Computed values

C2HfTa (P4/mmm, #123); DFT (LDA); volume 11 Å³ per atom